r2SCAN gives an O atom (bonded to 3 Ga; 3.14 Å from the defect) at an O vacancy (charge +2; the missing O was bonded to 2 Ga and 1 Zn; nearest metals Ga at 2.0 Å, Ga at 2.3 Å, Zn at 2.5 Å, Ga at 3.1 Å and Ga at 3.4 Å) in a-Ga-Zn-O (cation ratio Ga:Zn = 2:1) (remark: such values missed their lab check; a learned potential made the glass; includes a lasting rearrangement of the glass) a nuclear quadrupole coupling constant C_Q of ¹⁷O of 6.11 MHz and a η (EFG) of 0.57.